InGaZnO4 in the amorphous phase, Zn atom (bonded to 4 O at 1.88 to 2.04 Å), quenched sample no. 1, free of defects by r2SCAN with semicore states (remark: such values missed their lab check; a learned potential made the glass) → C_Q(⁶⁷Zn) -20.4 MHz
a-SiO2 with OH coverage of 4.1 nm⁻², surface Si atom (bonded to 3 O, and to O of the adsorbate; 1.7 Å below the adsorbate-free surface's top heavy atom) beside reacted SO2 (inserted into a surface Si-O bond), 0.69 nm⁻² coverage by r2SCAN ΔSCF on r2SCAN+rVV10 geometries (remark: its lab check passed, but had no case like this; one small patch, and a learned potential made the glass; the surface is metastable, as it has a lower form; other products may be lower) → Si 2p3/2 XPS binding energy referred to the vacuum level of the surface before adsorption and calibrated to a single measured peak 109.10 eV, Si 2p3/2 relative binding energy (substrate line set to zero) 0.24 eV, initial-state term of ΔE_B(Si 2p3/2) relative to the substrate line 0.12 eV, final-state relaxation term in BE(Si 2p3/2) − BE(substrate Si 2p3/2) 0.12 eV